DFT results

Task: estimate the r2SCAN meta-GGA result for Ir2CuB in Cmcm.
Answer: reflectance (450 nm) 52 %, reflectance (550 nm) 51 %, reflectance (633 nm) 52 % and reflectance (650 nm) 52 %

Task: estimate the r²SCAN+U result for cubic Ir4Cu3O12 in Im-3.
Answer: reflectance (450 nm) 25 %, reflectance (550 nm) 24 %, reflectance (633 nm) 16 % and reflectance (650 nm) 15 %

Q: What does r2SCAN meta-GGA give for orthorhombic Ga3NiLa4 in Pmm2?
A: The reflectance (450 nm) is 54 %, the reflectance (550 nm) is 57 %, the reflectance (633 nm) is 57 % and the reflectance (650 nm) is 57 %.

Task: estimate the r2SCAN meta-GGA result for rhombohedral AuPd8Ba3 in R3m.
Answer: reflectance (450 nm) 48 %, reflectance (550 nm) 49 %, reflectance (633 nm) 47 % and reflectance (650 nm) 47 %